{"compound": "trigonal Sr2EuSe3", "space_group": "P-3m1", "method": "r2SCAN+rVV10", "mean Bader charge (Sr) [e]": 1.50, "mean Bader charge (Eu) [e]": 1.46, "mean Bader charge (Se) [e]": -1.48}